First-principles data

monoclinic HfRu2IrO8 (P2/m), substitutional N on the O site (NO) (next to 2 Ir and 1 Ru), 6.25% N by DFT-PBE => lattice constant a 4.633 Å, lattice constant b 3.166 Å, lattice constant c 9.241 Å, mean distance from the doped site to its 3 nearest neighbours 1.926 Å, change in volume per atom 0.108 %
Hf6Al2CN (C2/m), (110) surface, 6.3 Å film by revPBE => computed band gap 0.00 eV
hexagonal MoSn2(0001) (P6_222), 12.3 Å film by SCAN => work function 4.21 eV
Mn2Fe3 (C2/m), (100) surface, 10.4 Å film by DFT-PBEsol (remark: doubtful: it includes the strain energy of another functional's geometry) => surface energy 3.64 J/m²
trigonal CaBe2CS(11-20) (P3m1), 6.9 Å film by DFT-PBE => computed smallest direct gap 1.975 eV
monoclinic ordered Zr0.5Ti0.5Se1.5Te0.5 (Pm) by DFT (LDA) (remark: doubtful: it includes the strain energy of another functional's geometry) => formation energy -1.12 eV per atom
Li6O2ClBr (P4/mmm), Mn substituting for Li (site 2 of 3), 1 in 18 by DFT-PBEsol (remark: doubtful) => computed widest gap near the Fermi level 1.349 eV
Zn2SeTe (P3m1) by DFT-PBE => lattice constant a 4.202 Å, lattice constant c 20.68 Å